{"formula": "orthorhombic W4CoCuAl10", "sg": "Pmmm", "xc": "AM05", "density of states within about 0.4 eV of the Fermi level [states/eV per atom]": 0.370, "spin polarisation near the Fermi level [%]": -41.24, "largest spin moment on one atom [μB]": 1.397}
{"formula": "tetragonal Nb4N5", "sg": "I4/m", "case": "In-on-Nb substitution, 1 in every 16 substituted", "xc": "r²SCAN", "density of states within about 0.4 eV of the Fermi level [states/eV per atom]": 0.193}
{"formula": "orthorhombic MnCr3Ga2", "sg": "Amm2", "xc": "TPSS", "density of states within about 0.4 eV of the Fermi level [states/eV per atom]": 0.756}
{"formula": "CsCl-type RhIn", "sg": "Pm-3m", "xc": "r2SCAN+SOC", "density of states within about 0.4 eV of the Fermi level [states/eV per atom]": 0.486}